First-principles data

Mo$_{2}$W$_{3}$Si$_{10}$ (C2/m) | PBEsol | cell length a 8.449 Å | lattice constant b 3.199 Å | unit-cell parameter c 15.00 Å | ρ 8.498 g/cm³ | mean nearest-neighbor separation 2.590 Å | angle β between the conventional lattice vectors a and c 99.16 degrees
dhcp Pd (P6$_{3}$/mmc) | revPBE+SOC | electronic density of states near the Fermi level (within about 0.2 eV) 2.166 states/eV per atom | average v$_{F}$ 2.235 10⁵ m/s